Relaxed structures from a DFT study of the aqueous cleavage of the Zr-N bond of ZrF3-NHZr(OH)3 (a cluster model of the oxidised surface of a nitride of Zr) by HF2⁻; 3 further explicit waters

They can include metastable forms and fragments. Learned potentials proposed many of the starting structures.

The reactants' complex (5 F, 11 H, 1 N, 6 O and 2 Zr atoms, charge -1, singlet), relaxed in B3LYP-D4 in a continuum of water:
25
pbc="F F F"
O 2.491 -0.505 0.826
Zr 0.641 -1.613 0.173
O -1.286 -2.179 -0.285
O 1.156 -1.282 -1.691
N -0.344 -0.057 1.437
Zr -1.532 1.649 0.448
F -0.782 2.904 1.772
F -2.542 3.013 -0.598
F -3.113 0.955 1.416
F 2.526 1.827 0.083
F -0.192 0.62 -2.908
O -2.018 0.199 -1.192
O 1.303 -3.257 1.07
O 0.231 1.975 -0.794
H 2.741 -0.545 1.762
H 1.197 1.931 -0.431
H 0.699 -0.585 -2.235
H -1.004 -0.532 2.062
H -1.891 -2.54 0.381
H -1.393 0.311 -1.98
H -1.906 -0.758 -0.905
H 0.357 0.369 2.052
H 2.55 0.493 0.535
H 0.198 1.515 -1.689
H 1.913 -3.909 0.694
